Computed values

MnPdO4, sheet / r²SCAN / maximum site-projected spin moment 2.717 Bohr magnetons
zinc-blende CdS (F-43m), Si substituting for S, 1 in 16 / LDA (remark: doubtful) / calculated largest eigenvalue gap in the neighborhood of the Fermi level 0.310 eV [measured: undoped CdS (sphalerite, F-43m): band gap = 2.42 eV (298 K)]